Computed values

Ba7Al10 (space group R-3m) was studied in SG4, where its N(E) within ~0.4 eV of EF equals 0.505 states/eV per atom.